DFT results

compound & space group & functional & largest atomic moment [μB] & magnetisation [T] & lead of parallel spins over the best other order [meV per magnetic atom] \\
\hline
Ti$_{7}$AlF$_{24}$ & P$\bar{1}$, triclinic & r2SCAN+U & 0.72 & 0.19 & 2 \\